Simulation summary

A neutral Ni vacancy (Vac(Ni)) (6-fold site) in Ni7V6 [#166] (52-atom supercell) was studied in r²SCAN, where its near-Fermi-level density of states (DOS, window half-width ≈ 0.4 eV) equals 1.033 states/eV per atom and its largest single-site spin moment (m_max) equals 1.635 μB. A Sr-for-K substitution (Sr(K)) in RuScK2O6 [#225] (1 of 8 replaced) was studied in PBEsol, where its near-Fermi-level density of states (DOS, window half-width ≈ 0.4 eV) equals 0.434 states/eV per atom. Ta2Se [P4/nmm] was studied in vdW-DF-cx, where its near-Fermi-level density of states (DOS, window half-width ≈ 0.4 eV) equals 0.578 states/eV per atom. A neutral Ru-on-W antisite defect (Ru(W)) in RuWNbTi [#47] (32-atom supercell) was studied in HSE06, where its near-Fermi-level density of states (DOS, window half-width ≈ 0.4 eV) equals 0.450 states/eV per atom. Pb substituting for Sb in Cu3SbS4 [Pmn21] (1 in 4) was studied in r2SCAN-L, where its near-Fermi-level density of states (DOS, window half-width ≈ 0.4 eV) equals 0.359 states/eV per atom. ordered Mg3In0.5Al0.5 [#123] was studied in PBEsol, where its near-Fermi-level density of states (DOS, window half-width ≈ 0.4 eV) equals 0.415 states/eV per atom. Within PBEsol, a neutral Ru vacancy (V(Ru)) in Co3RuTa2 [#194] (36-atom supercell) is found to have a near-Fermi-level density of states (DOS, window half-width ≈ 0.4 eV) of 1.286 states/eV per atom, a spin polarization ratio near the Fermi energy of -10.95 %, a net spin magnetisation per cell of 8.192 μB and a largest single-site spin moment (m_max) of 0.738 μB. An Al-for-Ni substitution (Al(Ni)) in AgNi2Zr2 [#127] (1 of 12 replaced) was studied in r²SCAN, where its near-Fermi-level density of states (DOS, window half-width ≈ 0.4 eV) equals 0.736 states/eV per atom.